First-principles data

La4Pd12Al (Im-3m); DFT (r2SCAN); energy of formation -0.88 eV per atom
Sr2ZnSbO6 (I4/m); DFT (r2SCAN); states at the Fermi level 0.54 per eV per atom